Calculated properties

r²SCAN+SOC run on LaY14Zr (P4/mmm, no. 123), neutral Y vacancy defect (site 5 of 5), 32-atom simulation cell finished: density of states within about 0.4 eV of the Fermi energy = 1.549 states/eV per atom
r2SCAN meta-GGA run on Ti8Ru3Pd (P4/mmm, no. 123), neutral Pd vacancy defect, 48 atoms per supercell, pure elements as reference finished: E_f = 2.51 eV
DFT-LDA run on Fe6ZrGe4 (R-3m), (0001) surface, 6.6 Å film (remark: not the ground state) finished: largest local spin magnetic moment μ_spin = 2.662 μ_B
DFT (PBEsol) run on Sr2IrCuO6 (I4/m), (100) surface, 5.3 Å film (remark: not the ground state) finished: total magnetic moment per atom = 0.00 μ_B/atom
SOGGA run on Ti3Pt2NiGe3 (P3m1, no. 156), (11-20) facet, 8.2-Å-thick slab finished: ionization potential = 4.20 eV
rMS-RPBEl run on TaNbWMo (F-43m, no. 216), (110) facet, 9.1-Å-thick slab finished: calculated band gap = 0.00 eV
r²SCAN+D3(BJ)-ATM run on Pd4Au3In2 (C2/m) finished: density of states within about 0.4 eV of the Fermi energy = 0.319 states/eV per atom
HSE06 hybrid DFT run on LaAg6Al6 (C2/m, no. 12), neutral La self-interstitial, 26-atom simulation cell finished: density of states within about 0.4 eV of the Fermi energy = 0.292 states/eV per atom
HSE12s run on Y2IrNiAl (Imm2, no. 44) finished: density of states within about 0.4 eV of the Fermi energy = 0.552 states/eV per atom
vdW-DF2 run on CaZnIn (P-62m, no. 189), (10-10) facet, 18.8-Å-thick slab finished: workfunction = 3.41 eV
LDA+U run on TbTl3 (Pm-3m, no. 221) (remark: not the ground state; doubtful: the cells may be in different spin or electronic states, so their differences needn't come from the stated change) finished: density of states within about 0.2 eV of the Fermi energy = 1.983 states/eV per atom, near-EF spin polarization = -78.77 %, largest local spin magnetic moment μ_spin = 5.838 μ_B
r2SCAN meta-GGA run on La4Ir3RhAu2 (Cm) finished: formation energy per atom = -0.76 eV per atom